With N12, we obtain for a neutral vacancy on the copper sublattice (next to 3 Ga and 6 La) in trigonal LaCuGa in P31m, no. 157 (27-atom cell, from the pure elements) (remark: doubtful: it includes the strain energy of another functional's geometry) a defect formation energy of 0.28 eV.
Calculations on a neutral hydrogen interstitial defect in rhombohedral Pt<sub>3</sub>Te<sub>8</sub> in R-3, no. 148 (33-atom cell, Te-rich) with DFT-HSE06 (remark: doubtful: it includes the strain energy of another functional's geometry) yield a defect formation energy of 0.43 eV.
With rev-vdW-DF2, we obtain for a neutral vacancy on the sulfur sublattice (next to 1 Pt and 2 Sn) in monoclinic TiSn<sub>2</sub>PtS<sub>8</sub> in P2/m, no. 10 (24-atom cell, from the pure elements) (remark: doubtful: it includes the strain energy of another functional's geometry) a defect formation energy of 1.86 eV.
Calculations on a neutral vacancy on the yttrium sublattice (next to 8 Ni and 6 Y) in tetragonal Y<sub>3</sub>Ni<sub>2</sub>Zn in P4/mmm, no. 123 (24-atom cell, from the pure elements) with PET-OMat-S (machine-learned potential) yield a defect formation energy of 2.27 eV.
Calculations on a neutral silicon-on-indium antisite in trigonal Ca<sub>3</sub>CuIn<sub>3</sub>Si<sub>2</sub> in P31m, no. 157 (27-atom cell, from the pure elements) with r2SCAN+D3(BJ) yield a defect formation energy of 0.70 eV.
Calculations on a neutral iodine self-interstitial in triclinic SrI<sub>4</sub> in P-1, no. 2 (30-atom cell, I-rich) with DFT-PBEsol yield a defect formation energy of 0.62 eV.
With DFT-r2SCAN, we obtain for a neutral aluminum self-interstitial in rhombohedral Ga<sub>7</sub>AlAs<sub>7</sub>Sb in R3m, no. 160 (48-atom cell, from the pure elements) a defect formation energy of 2.46 eV.
With r2SCAN+SOC, we obtain for a neutral vacancy on the titanium sublattice (site 2 of 2) in rhombohedral HfTi<sub>4</sub>C<sub>5</sub> in R-3m, no. 166 (40-atom cell, from the pure elements) (remark: doubtful: it includes the strain energy of another functional's geometry) a defect formation energy of 9.67 eV.
With DFT-r2SCAN, we obtain for a neutral vacancy on the gallium sublattice (site 2 of 3) in tetragonal Ba<sub>2</sub>PdAu<sub>3</sub>Ga<sub>4</sub> in P-4m2, no. 115 (30-atom cell, from the pure elements) a defect formation energy of 0.91 eV.
With DFT-r2SCAN, we obtain for a neutral vacancy on the sulfur sublattice (next to 4 Zn) in rhombohedral MgZn<sub>3</sub>S<sub>2</sub>Se<sub>2</sub> in R3m, no. 160 (32-atom cell, from the pure elements) a defect formation energy of 4.05 eV.
With DFT-r2SCAN, we obtain for a neutral H interstitial in Na5H4F in R-3m (30-atom cell, from the pure elements) a defect formation energy of 2.03 eV.
Calculations on a neutral O vacancy (site 1 of 4) in Sc3GaO6 in Cmc21 (40-atom cell, from the pure elements) with DFT-HSE06 yield a defect formation energy of 4.70 eV.